Calculated properties

Crystal, System, Theory, Remark, Result
bare W(110), "reaction Ta(NMe2)5 → Ta(NMe2)4* + NMe2* (Ta(NMe2)5 = pentakis(dimethylamido)tantalum) at a full inhibitor layer of aniline (bound by aniline → C6H6N* + ½ H2; 2.7 per nm²), 1.48 nm² cell, gas at 10 Pa", transition-state theory on optB88-vdW//r2SCAN+rVV10, not checked against measurements; with estimated vibrations, log10 of the rate constant from the adsorbed state in s⁻¹ at 250 °C -16.6
amorphous SiO2 surface bearing 4.1 OH groups per nm², "reaction [C4H12NSi]* + Ru(cymene)(chd) → [C4H12NSi]Ru(cymene)* + chd (Ru(cymene)(chd) = (1,3-cyclohexadiene)(p-cymene)ruthenium) at a full inhibitor layer of bis(dimethylamino)dimethylsilane (bound by SiMe2(NMe2)2 + H* → SiC4H12N* + C2H7N; 2.1 per nm²), A = 1.45 nm², P = 10 Pa", transition-state theory on HSE06-D3(BJ)//r2SCAN+rVV10, not checked against measurements; no saddle was found; one patch of a glass that a learned potential made; the products lie above the transition state; the slab has a lower form; with estimated vibrations, log10 of the reactive sticking probability at 250 °C -26.6